Computed values

1. 4H-SiC, V_{C}–Mg_{Si} center, 4H polytype, charge -1, spin 1/2, on the hexagonal site of C and the quasi-cubic site of Si, about Cs symmetry, nucleus: Si with 4 C at 1.88 to 1.89 Å, 6.26 Å from the atom with the most spin, mean of 2 alike: DD-PBE0 on HSE06 geometries (remark: the isotropic part lacks core polarization) ²⁹Si isotropic hyperfine coupling constant -16.0 MHz, axial spin-dipolar term b of the ²⁹Si A-tensor (A∥ = a_iso + 2b) -1.15 MHz
2. diamond cubic Si (space group Fd3̄m), Feᵢ–Al_{Si} center, charge 0, spin 3/2, about Cs symmetry, nucleus: Si with 4 Si at 2.35 to 2.39 Å and 1 Fe at 2.80 Å, 2.8 Å from the atom with the most spin: DD-PBE0 on HSE06 geometries (remark: the isotropic part lacks core polarization) ²⁹Si isotropic hyperfine coupling constant -6.14 MHz, axial spin-dipolar term b of the ²⁹Si A-tensor (A∥ = a_iso + 2b) 0.61 MHz